Computed values

Within r2SCAN, CsTaB2O6 (No. 31) is found to have a position of the strongest Raman peak of 168 1/cm, a Raman peak area percent (strongest line) of 55, a Raman scattering efficiency S of the strongest mode of 650 ×10⁻⁹ per cm per sr, a combined scattering efficiency of all Raman-active modes of 1200 ×10⁻⁹ per cm per sr and an average electronic contribution to the dielectric constant of 3.21.
Within r2SCAN, AlF3 (P4/nmm) is found to have a position of the strongest Raman peak of 430 1/cm, a Raman peak area percent (strongest line) of 52, a Raman scattering efficiency S of the strongest mode of 2.3 ×10⁻⁹ per cm per sr, a combined scattering efficiency of all Raman-active modes of 4.4 ×10⁻⁹ per cm per sr and an average electronic contribution to the dielectric constant of 1.85.
CsB3O5 (cesium triborate) (No. 19) was studied in r2SCAN, where its position of the strongest Raman peak equals 380 1/cm, its Raman peak area percent (strongest line) equals 17, its Raman scattering efficiency S of the strongest mode equals 12 ×10⁻⁹ per cm per sr, its combined scattering efficiency of all Raman-active modes equals 69 ×10⁻⁹ per cm per sr and its average electronic contribution to the dielectric constant equals 2.44.
ordered Sr0.2Ca0.8O (No. 12) was studied in r2SCAN, where its position of the strongest Raman peak equals 216 1/cm, its Raman peak area percent (strongest line) equals 24, its Raman scattering efficiency S of the strongest mode equals 1.1 ×10⁻⁹ per cm per sr, its combined scattering efficiency of all Raman-active modes equals 4.6 ×10⁻⁹ per cm per sr and its average electronic contribution to the dielectric constant equals 3.53.
Within r2SCAN, ordered Ga0.5Al0.5P (No. 122) is found to have a position of the strongest Raman peak of 352 1/cm, a Raman peak area percent (strongest line) of 26, a Raman scattering efficiency S of the strongest mode of 170 ×10⁻⁹ per cm per sr, a combined scattering efficiency of all Raman-active modes of 650 ×10⁻⁹ per cm per sr and an average electronic contribution to the dielectric constant of 8.29.
MgSiAsP (No. 9) was studied in r2SCAN, where its position of the strongest Raman peak equals 307 1/cm, its Raman peak area percent (strongest line) equals 17, its Raman scattering efficiency S of the strongest mode equals 320 ×10⁻⁹ per cm per sr, its combined scattering efficiency of all Raman-active modes equals 1800 ×10⁻⁹ per cm per sr and its average electronic contribution to the dielectric constant equals 8.22.
Within r2SCAN, Li3AlF6 (Pna21) is found to have a position of the strongest Raman peak of 560 1/cm, a Raman peak area percent (strongest line) of 61, a Raman scattering efficiency S of the strongest mode of 5.7 ×10⁻⁹ per cm per sr, a combined scattering efficiency of all Raman-active modes of 9.3 ×10⁻⁹ per cm per sr and an average electronic contribution to the dielectric constant of 1.93.
Within r2SCAN, Zr4O5N2 (No. 108) is found to have a position of the strongest Raman peak of 454 1/cm, a Raman peak area percent (strongest line) of 13, a Raman scattering efficiency S of the strongest mode of 210 ×10⁻⁹ per cm per sr, a combined scattering efficiency of all Raman-active modes of 1700 ×10⁻⁹ per cm per sr and an average electronic contribution to the dielectric constant of 5.98.